Computed values

rev-vdW-DF2 gives the dissociation of adsorbed Al(CH₃)₃ into adsorbed Al(CH₃)₂ and CH₃ on the Al/Rh-terminated RhAl(110) surface bearing 3.0 CH₂CHCH₂ per nm² (supercell area of 1.01 nm²) (remark: the barrier may be too high, as the path starts above the reactants' lowest state; the saddle has no imaginary mode on a rigid slab; the layer rearranges into a higher form than its reference, and a lower one may exist) a Al-C distance in the transition state (breaking bond) of 3.26 Å, a net Bader charge on the adsorbate in the transition state of -0.08 e and a zero-point correction to the forward barrier of -0.07 eV.
rev-vdW-DF2 gives Al(C₂H₅)(CH₃)(ads) → Al(CH₃)(ads) + C₂H₅(ads) on Al-terminated ZrAl3-type ZrAl₃(110) a Al-C distance in the transition state (breaking bond) of 2.54 Å, a magnitude of the transition state's imaginary frequency (rigid slab) of 67 cm-1, a net Bader charge on the adsorbate in the transition state of -0.65 e and a zero-point correction to the forward barrier of -0.01 eV.
rev-vdW-DF2 predicts that Al(CH₃)₃Cl_ads + Cu_ads → Al(CH₃)₂Cl_ads + Cu(CH₃)_ads on the η2-CuAl(001) surface (axes b < c < a) terminated by both Al and Cu has a Al-C distance in the transition state (breaking bond) of 3.20 Å, a C-Cu distance in the transition state (forming bond) of 1.98 Å, a magnitude of the transition state's imaginary frequency (rigid slab) of 68 cm-1, a net Bader charge on the adsorbate in the transition state of -0.88 e and a zero-point correction to the forward barrier of -0.04 eV.
rev-vdW-DF2 gives Al(CH₃)Cl(a) → AlCl(a) + CH₃(a) at the Al-terminated NiAl(100) surface a Al-C distance in the transition state (breaking bond) of 3.27 Å, a magnitude of the transition state's imaginary frequency (rigid slab) of 61 cm-1, a net Bader charge on the adsorbate in the transition state of -0.95 e and a zero-point correction to the forward barrier of -0.03 eV.
rev-vdW-DF2 gives the dissociation of adsorbed Al(C₂H₅)₃ into adsorbed Al(C₂H₅)₂ and C₂H₅ on the Al/Sc-terminated Al₃Sc(111) surface bearing 2.5 cyclopentadienyl (Cp) per nm² (supercell area of 2.03 nm²) a Al-C distance in the transition state (breaking bond) of 2.63 Å, a magnitude of the transition state's imaginary frequency (rigid slab) of 80 cm-1, a net Bader charge on the adsorbate in the transition state of -0.87 e and a zero-point correction to the forward barrier of 0.00 eV.
rev-vdW-DF2 predicts that the reaction Al(N(CH3)2)2(Cp)* → Al(N(CH3)2)2* + (Cp)* on Al/Cu-terminated θ-CuAl2(101) (remark: the saddle has no imaginary mode on a rigid slab) has a Al-C distance in the transition state (breaking bond) of 3.31 Å, a net Bader charge on the adsorbate in the transition state of -0.74 e and a zero-point correction to the forward barrier of -0.03 eV.